Simulation summary

r2SCAN+rVV10 predicts that polar orthorhombic (Pca21) Hf0.5Zr0.5O2 with Mg on 6.25% of the cation sites and compensating vacancies on 3.12% of the O sites ((001) film at +2% biaxial strain, one quasi-random Hf15Zr15Mg2O62 cell) has an effective coordination number of O of 3.3 and a mean bond length of O of 2.141 Å.

r2SCAN+rVV10 predicts that aluminum and germanium co-doped monoclinic ZrO2 (P21/c) on 6.25% and 3.12% of cation sites respectively, with 1.56% of O sites vacant for charge compensation (0 GPa, Zr29Al2GeO63 quasirandom supercell, single configuration) has an effective coordination number of O of 3.2 and a mean bond length of O of 2.104 Å.

r2SCAN+rVV10 gives orthorhombic antipolar Hf0.5Zr0.5O2 (space group No. 61, Pbca) containing silicon on 6.25% of its cation sites (in-plane lattice fixed to the polar phase's (001) plane at -1% biaxial strain, most stable orientation of this phase, one Hf15Zr15Si2O64 special quasirandom structure) an effective coordination number of O of 3.2 and a mean bond length of O of 2.094 Å.

r2SCAN+rVV10 gives Y-doped, O-deficient tetragonal Hf0.5Zr0.5O2 (P42/nmc) with Y on 12.5% of cation sites and compensating vacancies on 3.12% of O sites (in-plane lattice fixed to the polar phase's (001) plane at +2% biaxial strain, most stable orientation of this phase, one Hf14Zr14Y4O62 special quasirandom structure) (remark: the tetragonal cell is distorted, and is tetragonal only on average) an effective coordination number of O of 3.2 and a mean bond length of O of 2.155 Å.

r2SCAN+rVV10 gives tetragonal (P42/nmc) Hf0.5Zr0.5O2 with Mg on 3.12% of the cation sites and compensating vacancies on 1.56% of the O sites (stress-free, one quasi-random Zr16Hf15MgO63 cell) an effective coordination number of O of 3.4 and a mean bond length of O of 2.144 Å.

r2SCAN+rVV10 gives Ge,Ti-codoped polar orthorhombic ZrO2 (Pca2₁) with 3.12% Ge and 3.12% Ti on the cation sites (0 GPa, Zr30GeTiO64 quasirandom supercell, single configuration) an effective coordination number of O of 3.3 and a mean bond length of O of 2.123 Å.

r2SCAN+rVV10 predicts that orthorhombic antipolar Hf0.5Zr0.5O2 (space group No. 61, Pbca) containing titanium on 6.25% of its cation sites (in-plane lattice fixed to the polar phase's (111) plane at -3% biaxial strain, most stable orientation of this phase, one Hf15Zr15Ti2O64 special quasirandom structure) has an effective coordination number of O of 3.4 and a mean bond length of O of 2.108 Å.

r2SCAN+rVV10 gives Na-doped rocksalt Zn0.67Mg0.33O with 4.17% cation substitution and charge-compensating vacancies on 2.08% of the oxygen sites (0 GPa, Zn30Mg16Na2O47 quasirandom supercell, single configuration) an effective coordination number of O of 5.9 and a mean bond length of O of 2.114 Å.

r2SCAN+rVV10 gives Sr-substituted polar orthorhombic Hf0.5Zr0.5O2 with Sr on 3.12% of cation sites and 1.56% of the O sites vacant to compensate it ((111) film, equibiaxial strain -3%, one SQS realization, cell contents Zr16Hf15SrO63) an effective coordination number of O of 3.3 and a mean bond length of O of 2.115 Å.

r2SCAN+rVV10 predicts that Sr-doped zinc-blende Zn0.67Mg0.33O (8.33% of cations replaced) (0 GPa, Zn28Mg16Sr4O48 quasirandom supercell, single configuration) has an effective coordination number of O of 3.8 and a mean bond length of O of 1.981 Å.

r2SCAN+rVV10 predicts that (Si, Ti) co-doped monoclinic HfO2 (P21/c) with 3.12% Si and 3.12% Ti on the cation sites (0 GPa, Hf30SiTiO64 quasirandom supercell, single configuration) has an effective coordination number of O of 3.3 and a mean bond length of O of 2.099 Å.

r2SCAN+rVV10 predicts that antipolar orthorhombic HfO2 (Pbca) with 12.5 cat.% Gd, 6.25 cat.% Ti and charge-compensating oxygen vacancies (3.12% of O sites) (0 GPa, Hf26Gd4Ti2O62 quasirandom supercell, single configuration) has an effective coordination number of O of 3.3 and a mean bond length of O of 2.120 Å.

r2SCAN+rVV10 predicts that polar orthorhombic (Pca21) Hf0.5Zr0.5O2 with Ca on 6.25% of the cation sites and compensating vacancies on 3.12% of the O sites ((001) film at -2% biaxial strain, one quasi-random Hf15Zr15Ca2O62 cell) has an effective coordination number of O of 3.4 and a mean bond length of O of 2.120 Å.

r2SCAN+rVV10 gives Ca-substituted polar orthorhombic Hf0.5Zr0.5O2 with Ca on 3.12% of cation sites and 1.56% of the O sites vacant to compensate it (in-plane lattice fixed to the polar phase's (001) plane at +1% biaxial strain, most stable orientation of this phase, one Zr16Hf15CaO63 special quasirandom structure) an effective coordination number of O of 3.4 and a mean bond length of O of 2.140 Å.

r2SCAN+rVV10 predicts that polar orthorhombic (Pca21) ZrO2 with Al on 3.12% of the cation sites and Ta on 3.12% of the cation sites (stress-free, one quasi-random Zr30AlTaO64 cell) has an effective coordination number of O of 3.3 and a mean bond length of O of 2.131 Å.

r2SCAN+rVV10 gives Al/Ta co-doped tetragonal HfO2 (P42/nmc) with 6.25% Al and 6.25% Ta on the cation sites (in-plane lattice fixed to the polar phase's (001) plane at +2% biaxial strain, most stable orientation of this phase, one Hf28Al2Ta2O64 special quasirandom structure) (remark: the tetragonal cell is distorted, and is tetragonal only on average) an effective coordination number of O of 2.9 and a mean bond length of O of 2.080 Å.